DFT results

At the r2SCAN+rVV10 level, CsScI₃ (space group P6₃/mmc, hexagonal) (remark: the crystal is unstable) shows a reaction energy for loss of iodine as a solid of 1.95 eV atom⁻¹.